Computed values

At the rev-vdW-DF2 level, SrTl2O2 (space group #166) shows a lowest optical phonon at the zone centre (negative if imaginary) of 34.14 cm⁻¹, a mean lattice thermal conductivity at 300 K of 2.533 W/(m K), a lattice thermal conductivity across the c axis at 300 K of 3.455 W/(m K) and a mean lattice thermal conductivity at 300 K with a single isotope of each element of 2.540 W/(m K). At the PBEsol+D3(BJ) level, Sr2AgP (space group R-3m) shows a volume of 30.0 Å³/atom. According to PET-MAD-S 1.6 (machine-learned potential), Ga5AlNP5 (space group #8) has a shear modulus (Hill average) of 53.69 GPa, a Young's modulus (Hill average) of 133.9 GPa, a highest zone-centre vibration of the computed cell of 532.8 cm⁻¹, a Poisson's ratio (Hill average) of 0.247, a Vickers hardness (empirical estimate) of 8.107 GPa and a longitudinal speed of sound in a polycrystal of 6.291 km/s. According to PBEsol+SOC, CoCuAl2 (space group #123) (using the TiCuAl2 cell parameters) has a density of states within about 0.2 eV of the Fermi level of 0.668 states/eV per atom, a largest spin moment on one atom of 0.383 μB and a largest orbital moment on one atom, in size of 0.039 μB. According to DFT-PBEsol, VRu2Si (space group P4/mmm) has a resistivity times mean free path, ρλ (mean over directions) of 9.261 10⁻¹⁶ Ω m², a resistivity times mean free path, ρλ (in the basal plane) of 6.782 10⁻¹⁶ Ω m², a resistivity times mean free path, ρλ (along c) of 34.40 10⁻¹⁶ Ω m², a Poisson's ratio (Hill average) of 0.297, a longitudinal speed of sound in a polycrystal of 7.020 km/s and a transverse speed of sound in a polycrystal of 3.769 km/s. At the DFT (LDA) level, Ge2Bi2O5 (space group #164) (remark: without LO-TO splitting) shows a top optical phonon of 385 cm-1. According to DFT-PBEsol, KCuGaBO4 (space group #82) (remark: doubtful: the cell is unstable against strain in DFT) has an elastic constant C11 of 196.3 GPa, an elastic constant C12 of 140.0 GPa, an elastic constant C13 of 92.62 GPa, an elastic constant C33 of 124.0 GPa and an elastic constant C44 of 63.64 GPa. At the GAM level, Pt2CuAl (space group #225) shows a volume of 14.2 Å³/atom. According to hybrid DFT (HSE06), SrCa2AgN (space group P4/mmm) has a density of states within about 0.2 eV of the Fermi level of 0.468 states/eV per atom. At the r²SCAN+rVV10 level, CdZn3Se2Te2 (space group #160) shows an energy of formation of -0.60 eV/atom. According to DFT (r2SCAN), BaPtIn5 (space group #123) has a theoretical band gap of 0.00 eV. According to DFT-PBEsol, La2NiZn (space group Amm2) (+3% biaxial strain in the (001) plane) has a lowest optical phonon at the zone centre (negative if imaginary) of 36.50 cm⁻¹.